First-principles data

When GaB2P3 (P3m1) is calculated with HISS, the transverse elastic wave velocity in the polycrystal is 5.671 km s⁻¹ and the θ$_D$ from the mean sound velocity is 769.4 K.
We ran PET-OMAD-S (machine-learned potential) on W$_3$Ta$_8$Mo (Immm) and found that its transverse elastic wave velocity in the polycrystal is 1.591 km s⁻¹ and its θ$_D$ from the mean sound velocity is 209.2 K.
We ran SevenNet-0 (machine-learned potential) on Pd$_3$Ni$_3$CuAu$_2$In$_3$ (P$\bar{1}$) (remark: doubtful: it relaxed to a cell whose proportions differ from the given one's by over 8%) and found that its transverse elastic wave velocity in the polycrystal is 1.401 km s⁻¹ and its θ$_D$ from the mean sound velocity is 189.5 K.
When MgZn$_5$S$_2$Te$_4$ (Cm) is calculated with HISS, the transverse elastic wave velocity in the polycrystal is 2.326 km s⁻¹ and the θ$_D$ from the mean sound velocity is 261.4 K.
We ran PBEsol on FeRu$_3$Al$_4$ (P4/mmm) and found that its transverse elastic wave velocity in the polycrystal is 3.834 km s⁻¹ and its θ$_D$ from the mean sound velocity is 542.7 K.
We ran SevenNet-0 (machine-learned potential) on Ir$_6$PbGe$_5$ (R32) and found that its transverse elastic wave velocity in the polycrystal is 1.391 km s⁻¹ and its θ$_D$ from the mean sound velocity is 183.6 K.
We ran PBEsol on Mg2Hg4TeSe5 (Cm) and found that its transverse elastic wave velocity in the polycrystal is 1.432 km s⁻¹ and its θ$_D$ from the mean sound velocity is 156.7 K.
We ran PBEsol on In5SnBi2SbTe (P1) and found that its transverse elastic wave velocity in the polycrystal is 1.603 km s⁻¹ and its θ$_D$ from the mean sound velocity is 161.0 K.
We ran PBEsol on AcLuSe3 (Cmcm) and found that its transverse elastic wave velocity in the polycrystal is 2.051 km s⁻¹ and its θ$_D$ from the mean sound velocity is 227.1 K.
When RbNaZnO2 (C2/c) is calculated with PBEsol, the transverse elastic wave velocity in the polycrystal is 1.845 km s⁻¹ and the θ$_D$ from the mean sound velocity is 248.2 K.
When CuPdAu$_7$ (P312) is calculated with PET-OMat-S (machine-learned potential), the transverse elastic wave velocity in the polycrystal is 1.020 km s⁻¹ and the θ$_D$ from the mean sound velocity is 134.4 K.
When iron aluminum gallium silicide (Fe6AlGaSi4) (I4/mmm, No. 139) is calculated with HSE06, the transverse elastic wave velocity in the polycrystal is 4.658 km s⁻¹ and the θ$_D$ from the mean sound velocity is 705.1 K.